Computed values

tetragonal CrNi3Pt12 (P4/mmm) | r²SCAN | nearest-neighbour Ni–Pt distance 2.72 Å | nearest-neighbour spacing d(Pt–Pt) 2.72 Å | nearest-neighbour Cr–Pt distance 2.73 Å
ThCr2Si2-type TlCo2S2 (I4/mmm) | r²SCAN | nearest-neighbour Co–S distance 2.32 Å | nearest-neighbour Tl–S distance 3.33 Å